Computed values

Y3BiS2 (P-3m1, No. 164) / r2SCAN meta-GGA / wavelength (dip in reflectance): 460 nm / reflectance (dip in reflectance): 22 %